Crystal, Symmetry, Case, Theory, Remark, Result, lab value
NiAl2O4, I41/amd, "Rh substituting for Ni, 1 in 4", r2SCAN, "doubtful: the run may have ended in a false, metastable or unconverged electronic or spin state", substitution energy 1.39 eV, -
Bi2O2Te, "I4/mmm, No. 139", "Sr atom occupying a Bi lattice site, 1 in 10", PET-OMat-S (machine-learned potential), -, substitution energy -3.90 eV, -
(0 0 1) Co2Ni4Pd3 surface, "C2/m, No. 12", 22.0 Å film, PBEsol, -, density of states within about 0.2 eV of the Fermi level 1.198 states/eV per atom; spin polarisation near the Fermi level -74.10 %; largest spin moment on one atom 2.059 μB, -
CrTe4Ti2, -, "(110) film, about 7 Å thick (on the ordered crystal's own axes), with Se for the outermost Te", r2SCAN, doubtful, work function 4.80 eV, -
Br3FrNi, "P63/mmc, No. 194", "neutral Ni-on-Br antisite, 30-atom cell, from the pure elements", HSE06, doubtful: it includes the strain energy of another functional's geometry, formation energy 4.13 eV, -
Hf4FeGa, P4/mcc, -, r2SCAN, -, density of states within about 0.4 eV of the Fermi level 0.955 states/eV per atom, -
NiPt6Zn2, "Fmmm, No. 69", "neutral Pt-site vacancy (next to 1 Ni, 8 Pt and 3 Zn), 27-atom cell", r2SCAN, -, density of states within about 0.4 eV of the Fermi level 0.836 states/eV per atom, -
(1 0 0) Se5TeY5 surface, "C2/m, No. 12", 12.2 Å film, r2SCAN, -, density of states within about 0.2 eV of the Fermi level 0.398 states/eV per atom, -
La12ScY3, "P4/mmm, No. 123", -, r2SCAN+SOC, -, density of states within about 0.4 eV of the Fermi level 1.426 states/eV per atom, -
BaBiSe3, "P-1, No. 2", "Te atom occupying a Se lattice site (5-fold site), 1 in 18", r2SCAN+SOC, doubtful: it includes the strain energy of another functional's geometry, substitution energy 0.51 eV, -
Cd2Cs2SnTe4, "C2/m, No. 12", -, r2SCAN+SOC, doubtful: it includes the strain energy of another functional's geometry, formation energy -0.79 eV/atom, -
(11-20) As2C2HfTa3 surface, "P3m1, No. 156", 5.0 Å film, HISS, doubtful: it includes the strain energy of another functional's geometry, surface energy 2.54 J/m2, -
Ge4Ni2Pd, "R-3m, No. 166", -, rev-vdW-DF2, -, density of states within about 0.4 eV of the Fermi level 0.360 states/eV per atom, -
AtBi, "C2/m, No. 12", "As atom occupying a Bi lattice site (3-fold site), 1 in 12", r2SCAN+D3(BJ), -, substitution energy 0.13 eV, -
(0 0 1) GeLa3S2 surface, "Immm, No. 71", 18.8 Å film, r2SCAN+SOC, -, density of states within about 0.2 eV of the Fermi level 0.352 states/eV per atom, -
SbP, R3m, "sheet, 1 layer", rVV10, -, cleavage energy 0.56 J/m2, -
Ge2Ni3Si2Zr, "Pm, No. 6", "neutral Ge-site vacancy (6-fold site), 32-atom cell, from the pure elements", PET-OMAD-S (machine-learned potential), -, formation energy 0.16 eV, -
(1 0 0) CoMnZn2 surface, "I4/mmm, No. 139", 5.5 Å film, PBEsol, -, density of states within about 0.2 eV of the Fermi level 0.589 states/eV per atom; spin polarisation near the Fermi level -27.15 %; largest spin moment on one atom 3.530 μB, -
Ga2Se2Te, "Cc, No. 9", "neutral Te-on-Ga antisite (next to 3 Se and 1 Te), 40-atom cell", LDA, -, theoretical widest gap near the Fermi level 0.440 eV; theoretical gap between filled and empty levels 0.088 eV, -
AuIr2Zn3, "Cmmm, No. 65", "neutral Au-on-Ir antisite, 24-atom cell", r2SCAN, -, density of states within about 0.4 eV of the Fermi level 0.252 states/eV per atom, -
AlFe3, "I4/mmm, No. 139", -, PBEsol, -, density of states within about 0.2 eV of the Fermi level 0.907 states/eV per atom; spin polarisation near the Fermi level -37.72 %; largest spin moment on one atom 2.357 μB, "AlFe3 (bcc, CsCl superlattice): ordered moment = 2.14 μB (for Fe, Fe II site)"
(1 0 0) Bi2HgSn2 surface, "P4/mbm, No. 127", 4.3 Å film, HSE06, -, theoretical band gap 0.00 eV, -
CdMgSTe, "Cm, No. 8", -, r2SCAN, -, shear modulus (Hill average) 16.00 GPa; Young's modulus (Hill average) 43.19 GPa; energy of mixing from MgCdTe2 and MgCdS2 in the Cm structure 51.45 meV/atom; Poisson's ratio (Hill average) 0.350; longitudinal speed of sound in a polycrystal 4.033 km/s; transverse speed of sound in a polycrystal 1.938 km/s, -
(11-20) F6MnNi surface, "R-3, No. 148", 4.9 Å film, HSE06, -, largest spin moment on one atom 3.309 μB, -
(10-10) AlCoTi surface, "P-62m, No. 189", 8.0 Å film, PBEsol, -, surface energy 2.30 J/m2, -
ZrSeTe, -, sheet, LDA, doubtful, work function 5.24 eV, -
(1 1 0) Pt5Ru surface, "P4/mmm, No. 123", 7.7 Å film, HSEsol, -, density of states within about 0.2 eV of the Fermi level 0.902 states/eV per atom, -
Ni2Si2Zr, "I4/mmm, No. 139", "Zn atom occupying a Si lattice site, 1 in 10", MS-B86bl, doubtful: it includes the strain energy of another functional's geometry, substitution energy 1.60 eV, -
AlClS, -, "neutral Cl-on-S antisite in a sheet, 36-atom cell", HSE06, doubtful, electron affinity 4.16 eV, -
LaSc5Rh4, P4/mmm, -, PBEsol, -, shear modulus (Hill average) 43.84 GPa; Young's modulus (Hill average) 114.3 GPa; elastic constant C11 163.2 GPa; elastic constant C12 88.42 GPa; elastic constant C13 63.58 GPa; elastic constant C33 130.6 GPa, -
(0 0 1) β-LiSn surface, "I41/amd, No. 141", 10.7 Å film, r2SCAN, -, work function 3.83 eV, -
(1 1 0) As3Pd2Sr3 surface, "Cmcm, No. 63", 8.1 Å film, r2SCAN+rVV10, -, work function 3.30 eV, -